Q: What does rev-vdW-DF2//r2SCAN+rVV10 give for the reaction [C2H3O2]* + HfI4 → I* + [C2H3O2]HfI3 at a full inhibitor layer of acetic acid (bound by AcOH + OH* → C2H3O2* + H2O; 3.4 per nm²), less one molecule per cell, on amorphous SiO2 with 4.1 OH/nm² (1.45 nm² cell) (remark: not checked against measurements; one patch of a glass that a learned potential made; the slab has a lower form)?
A: The transition-state energy (relative to the separated reactants) is 0.50 eV, the activation barrier (from the adsorbed state) is 1.61 eV and the reaction energy (from the separated reactants to the separated products) is 0.25 eV.